DFT results

Mo2Ru3 in R-3m, biaxially strained by +2% in the (10-10) plane by DFT-PBE → unit cell dimension a 2.722 Å, c 34.33 Å, density ρ 10.99 g/cm^3, average nearest-neighbor distance ⟨d_NN⟩ 2.722 Å, shortest Ru nearest-neighbour distance 2.722 Å, longest Ru bond length in the first coordination shell 2.808 Å
β-Sn in I41/amd, -1% biaxial strain in the (001) plane by revTPSS → density of states N(E) averaged over approximately E_F ± 0.2 eV 0.451 states/eV per atom, mean Fermi velocity ⟨v_F⟩ 13.16 10⁵ m/s